Calculations on BNiO5Rh (P-1, #2) with r2SCAN+U (remark: may be too low, without LO-TO splitting) yield an upper limit of the phonon spectrum of 887 cm^-1.